{"compound": "Co2PdNi", "space_group": "P3m1", "method": "AM05+SOC", "maximum atom-resolved spin moment [μB]": 1.837, "maximum absolute m_orb over all atomic sites [μB]": 0.085}
{"compound": "Sn2TiO4", "space_group": "P42/mbc", "system": "W dopant on a Ti site (WTi), 1-in-4 replacement", "method": "optB88-vdW", "maximum atom-resolved spin moment [μB]": 0.000}
{"compound": "TaCrN", "space_group": "P31m", "system": "(10-10) surface, 13.1 Å thick film", "method": "HISS", "maximum atom-resolved spin moment [μB]": 2.915}
{"compound": "Ba6Ni5O15", "space_group": "R32", "method": "DFT (PBEsol)", "maximum atom-resolved spin moment [μB]": 1.482}
{"compound": "ZrCoHg", "space_group": "P-62m", "method": "OFR2", "remark": "doubtful", "maximum atom-resolved spin moment [μB]": 0.534}
{"compound": "KU2Se6", "space_group": "Immm", "method": "HISS", "maximum atom-resolved spin moment [μB]": 1.921}
{"compound": "AgNi2GaF8", "space_group": "Cmmm", "method": "r2SCAN+rVV10", "maximum atom-resolved spin moment [μB]": 1.763}
{"compound": "Bi2O2Se", "space_group": "I4/mmm", "system": "Si substituting for Se, 1 in 5", "method": "DFT (r2SCAN)", "remark": "doubtful: two programs disagree under PBEsol", "maximum atom-resolved spin moment [μB]": 0.936}
{"compound": "MgMn2F6", "space_group": "R-3", "system": "(0001) surface, 5.1 Å thick film", "method": "HSE12", "maximum atom-resolved spin moment [μB]": 4.486}
{"compound": "orthorhombic LuFeO3", "space_group": "Pnma", "system": "(100) surface, 11.0 Å thick film", "method": "DFT (r2SCAN)", "maximum atom-resolved spin moment [μB]": 4.054}
{"compound": "OsTlCl6", "space_group": "R-3m", "method": "LMBJ", "maximum atom-resolved spin moment [μB]": 2.268}
{"compound": "Co3PtNi2", "space_group": "P3m1", "system": "(11-20) surface, 3.8 Å film", "method": "HSEsol", "maximum atom-resolved spin moment [μB]": 2.306}
{"compound": "MnBiSe2Br", "system": "thin (001)-oriented layer, with a thickness of about 13 Å", "method": "DFT (PBEsol)", "remark": "not the ground state", "maximum atom-resolved spin moment [μB]": 4.306}
{"compound": "Fr2NaTlF6", "space_group": "Fm-3m", "system": "neutral Tl vacancy, 40-atom cell", "method": "DFT (r2SCAN)", "remark": "doubtful: the cell's symmetry or starting geometry may have kept it from a lower structure", "maximum atom-resolved spin moment [μB]": 0.354}
{"compound": "GdP5", "space_group": "P21/m", "system": "(001) surface, 5.2 Å film", "method": "PBEsol+SOC", "maximum atom-resolved spin moment [μB]": 6.622, "maximum absolute m_orb over all atomic sites [μB]": 0.140}
{"compound": "SrWGaO5", "space_group": "C2/c", "system": "vanadium dopant on a W site, 1-in-4 replacement", "method": "DFT (r2SCAN)", "maximum atom-resolved spin moment [μB]": 1.488}